GGA-PBE gives Mo4SOSe3Te3 (Pm) (remark: doubtful: it includes the strain energy of another functional's geometry) an E_form of -0.51 eV atom⁻¹. GGA-PBEsol predicts that PtGe₂ (Pnnm, No. 58) has an E_form of -0.38 eV atom⁻¹. r²SCAN gives Al4P2AsSb (Pm) an E_form of -0.53 eV atom⁻¹. GGA-PBEsol gives Si₂GeSn (R3m, No. 160) an E_form of 0.11 eV atom⁻¹. r2SCAN+rVV10 gives ZrHfH₄ (Imma, No. 74) an E_form of -0.61 eV atom⁻¹. WC gives GeO₂ (P6₃22, No. 182) (remark: doubtful: it includes the strain energy of another functional's geometry) an E_form of -1.56 eV atom⁻¹. When GeO2 (hexagonal, P3121) is measured, the formation enthalpy is -551 kJ/mol (298 K). GGA-PBE gives SnGeSi₄O₁₂ (C2, No. 5) an E_form of -2.23 eV atom⁻¹. GGA-PBE predicts that AlGaO₃ (R-3, No. 148) has an E_form of -2.41 eV atom⁻¹.